According to ωB97X-D3(BJ), the gas-phase protolysis WHCp2F + HF → WCp2F2 + H2 has a reaction entropy at 298 K and 1 bar of -31.4 J/(mol K) and a zero-point contribution to the reaction enthalpy of -13.0 kJ/mol.